With scalar-relativistic r2SCAN, we obtain for a single gas-phase pair of neutral Ca and Hg atoms (positive sign corresponds to δ+ on Hg, lowest electronic state obtained) an electric dipole moment μ(r = 0.3 Å) of 2.84 D, an electric dipole moment μ(r = 0.35 Å) of 2.74 D, an electric dipole moment μ(r = 0.4 Å) of 1.34 D, an electric dipole moment μ(r = 0.45 Å) of -1.81 D, an electric dipole moment μ(r = 0.5 Å) of -1.95 D and an electric dipole moment μ(r = 0.6 Å) of -4.21 D.

With PBE0-D3(BJ), we obtain for gaseous Rh(MeCp)(cod) (cod: 1,5-cyclooctadiene) a magnitude of the dipole moment of 0.42 D, an orbital energy of the HOMO of -5.41 eV, a calculated HOMO-LUMO energy gap of 5.20 eV, a zero-point energy (ZPE) of 774.8 kJ/mol, a standard molar entropy at 298 K of 484 J/(mol K) and a harmonic ν̃ of the most intense IR band of 3003 cm⁻¹.

Calculations on gaseous AlF3(CO) with PBE0-D3(BJ) yield a magnitude of the dipole moment of 3.30 D, an orbital energy of the HOMO of -11.13 eV, a calculated HOMO-LUMO energy gap of 8.29 eV, a zero-point energy (ZPE) of 40.0 kJ/mol, a standard molar entropy at 298 K of 344 J/(mol K) and a harmonic ν̃ of the most intense IR band of 913 cm⁻¹.

With ωB97X-D3(BJ), we obtain for gaseous CoO(CO)3 a permanent electric dipole moment (μ) of 3.95 D.

Calculations on a single gas-phase pair of neutral O and S atoms (positive sign corresponds to δ+ on S, lowest electronic state obtained) with scalar-relativistic r2SCAN yield an electric dipole moment μ(r = 0.1 Å) of 3.60 D, an electric dipole moment μ(r = 0.125 Å) of -2.64 D, an electric dipole moment μ(r = 0.15 Å) of -3.34 D, an electric dipole moment μ(r = 0.2 Å) of -4.05 D, an electric dipole moment μ(r = 0.25 Å) of -4.38 D and an electric dipole moment μ(r = 0.3 Å) of -4.49 D.

With ωB97M-V without VV10//ωB97X-D3(BJ), we obtain for gaseous MnOBr (name: bromooxomanganese) (remark: spin-contaminated) a magnitude of the dipole moment of 0.16 D.

With scalar-relativistic r2SCAN, we obtain for a single gas-phase pair of neutral Ge and Ta atoms (positive sign corresponds to δ+ on Ta, lowest electronic state obtained) an electric dipole moment μ(r = 1.4 Å) of 1.96 D, an electric dipole moment μ(r = 1.5 Å) of 0.86 D, an electric dipole moment μ(r = 1.6 Å) of 1.44 D, an electric dipole moment μ(r = 1.8 Å) of 2.33 D, an electric dipole moment μ(r = 2 Å) of 2.94 D and an electric dipole moment μ(r = 2.2 Å) of 2.50 D.

With scalar-relativistic r2SCAN, we obtain for a single gas-phase pair of neutral V and Ir atoms (positive sign corresponds to δ+ on Ir, lowest electronic state obtained) an electric dipole moment μ(r = 1.3 Å) of -0.09 D, an electric dipole moment μ(r = 1.4 Å) of -0.29 D, an electric dipole moment μ(r = 1.5 Å) of -0.45 D, an electric dipole moment μ(r = 1.6 Å) of -0.69 D and an electric dipole moment μ(r = 1.8 Å) of -1.87 D.

Calculations on gaseous B(vinyl)3 with PBE0-D3(BJ) yield a magnitude of the dipole moment of 0.09 D, an orbital energy of the HOMO of -7.72 eV, a calculated HOMO-LUMO energy gap of 5.56 eV, a zero-point energy (ZPE) of 347.7 kJ/mol, a standard molar entropy at 298 K of 366 J/(mol K) and a harmonic ν̃ of the most intense IR band of 1459 cm⁻¹.

With ωB97X-D3(BJ), we obtain for gaseous Hf(OSiH2OSiH2OH)(CH3O)(MeCp)(CH3) a permanent electric dipole moment (μ) of 2.39 D.

Calculations on gaseous Si(NEtMe)4 with PBE0-D3(BJ) yield a magnitude of the dipole moment of 0.13 D, an orbital energy of the HOMO of -5.83 eV, a calculated HOMO-LUMO energy gap of 5.61 eV, a zero-point energy (ZPE) of 1172.4 kJ/mol, a standard molar entropy at 298 K of 665 J/(mol K) and a harmonic ν̃ of the most intense IR band of 1042 cm⁻¹.

With PBE0-D3(BJ), we obtain for gaseous Ag(hfac)(NMe3) (hfac: hexafluoroacetylacetonato) a magnitude of the dipole moment of 8.33 D, an orbital energy of the HOMO of -6.70 eV, a calculated HOMO-LUMO energy gap of 4.94 eV, a zero-point energy (ZPE) of 497.4 kJ/mol, a standard molar entropy at 298 K of 620 J/(mol K) and a harmonic ν̃ of the most intense IR band of 1725 cm⁻¹.

With PBE0-D3(BJ), we obtain for gaseous [AlCl2(NEt2)]2 a magnitude of the dipole moment of 1.39 D, an orbital energy of the HOMO of -8.27 eV, a calculated HOMO-LUMO energy gap of 7.86 eV, a zero-point energy (ZPE) of 763.0 kJ/mol, a standard molar entropy at 298 K of 635 J/(mol K) and a harmonic ν̃ of the most intense IR band of 644 cm⁻¹.

With scalar-relativistic r2SCAN, we obtain for a single gas-phase pair of neutral V and Br atoms (positive sign corresponds to δ+ on Br, lowest electronic state obtained) an electric dipole moment μ(r = 0.6 Å) of 2.29 D, an electric dipole moment μ(r = 0.7 Å) of 2.00 D, an electric dipole moment μ(r = 0.8 Å) of 0.01 D, an electric dipole moment μ(r = 0.9 Å) of 0.97 D, an electric dipole moment μ(r = 1 Å) of 0.14 D and an electric dipole moment μ(r = 1.1 Å) of 0.67 D.

With PBE0-D3(BJ), we obtain for gaseous [WOF4]2 a magnitude of the dipole moment of 0.00 D, an orbital energy of the HOMO of -11.73 eV, a calculated HOMO-LUMO energy gap of 7.53 eV, a zero-point energy (ZPE) of 71.6 kJ/mol, a standard molar entropy at 298 K of 508 J/(mol K) and a harmonic ν̃ of the most intense IR band of 723 cm⁻¹.

With scalar-relativistic r2SCAN, we obtain for a single gas-phase pair of neutral Al and Ag atoms (positive sign corresponds to δ+ on Ag, lowest electronic state obtained) an electric dipole moment μ(r = 0.5 Å) of 1.56 D, an electric dipole moment μ(r = 0.6 Å) of 2.63 D, an electric dipole moment μ(r = 0.7 Å) of 2.80 D, an electric dipole moment μ(r = 0.8 Å) of 2.58 D, an electric dipole moment μ(r = 0.9 Å) of -0.49 D and an electric dipole moment μ(r = 1 Å) of 1.86 D.

Calculations on gaseous Sc(MeCp)3 with PBE0-D3(BJ) yield a magnitude of the dipole moment of 0.82 D, an orbital energy of the HOMO of -5.19 eV, a calculated HOMO-LUMO energy gap of 3.87 eV, a zero-point energy (ZPE) of 881.1 kJ/mol, a standard molar entropy at 298 K of 575 J/(mol K) and a harmonic ν̃ of the most intense IR band of 798 cm⁻¹.

With scalar-relativistic r2SCAN, we obtain for a single gas-phase pair of neutral In and Au atoms (positive sign corresponds to δ+ on Au, lowest electronic state obtained) an electric dipole moment μ(r = 0.9 Å) of -0.17 D, an electric dipole moment μ(r = 1 Å) of 0.41 D, an electric dipole moment μ(r = 1.1 Å) of 0.18 D, an electric dipole moment μ(r = 1.2 Å) of 0.34 D, an electric dipole moment μ(r = 1.3 Å) of 0.11 D and an electric dipole moment μ(r = 1.4 Å) of -0.73 D.

With ωB97M-V without VV10//ωB97X-D3(BJ), we obtain for gaseous InCl(OH) (name: chloro(hydroxo)indium) a magnitude of the dipole moment of 3.66 D.

With PBE0-D3(BJ), we obtain for gaseous SnMe3(NiPr2) a magnitude of the dipole moment of 0.48 D, an orbital energy of the HOMO of -5.54 eV, a calculated HOMO-LUMO energy gap of 5.19 eV, a zero-point energy (ZPE) of 793.7 kJ/mol, a standard molar entropy at 298 K of 570 J/(mol K) and a harmonic ν̃ of the most intense IR band of 777 cm⁻¹.

With scalar-relativistic r2SCAN, we obtain for an isolated pair of neutral S and I atoms (lowest electronic state found, positive if the I end is positive) an electric dipole moment μ(r = 1.2 Å) of -0.23 D, an electric dipole moment μ(r = 1.3 Å) of -0.15 D, an electric dipole moment μ(r = 1.4 Å) of 0.08 D, an electric dipole moment μ(r = 1.5 Å) of 0.38 D, an electric dipole moment μ(r = 1.6 Å) of 0.67 D and an electric dipole moment μ(r = 1.8 Å) of 1.12 D.

Calculations on an isolated pair of neutral Mg and In atoms (lowest electronic state found, positive if the In end is positive) with scalar-relativistic r2SCAN yield an electric dipole moment μ(r = 1.8 Å) of -1.52 D, an electric dipole moment μ(r = 2 Å) of -0.80 D, an electric dipole moment μ(r = 2.2 Å) of -1.00 D, an electric dipole moment μ(r = 2.4 Å) of -1.12 D, an electric dipole moment μ(r = 2.6 Å) of -1.16 D and an electric dipole moment μ(r = 2.8 Å) of -1.15 D.

With rev-vdW-DF2, we obtain for gaseous SiH3I (from the crystal with space group P21/c, 4 formula units per primitive cell) a net dipole moment of 1.12 D, a lowest vibrational frequency in the harmonic approximation of 346 cm⁻¹ and an average Si–I bond length of 2.460 Å.

With ωB97X-D3(BJ), we obtain for gaseous Al(SiCl3)Cl2 a permanent electric dipole moment (μ) of 0.22 D.